Simulation summary

Sr<sub>2</sub>LuRuO<sub>6</sub> (space group P4/mmm, #123) was studied in vdW-DF2 (remark: not the ground state; doubtful: it includes the strain energy of another functional's geometry), where its formation energy equals -2.66 eV per atom.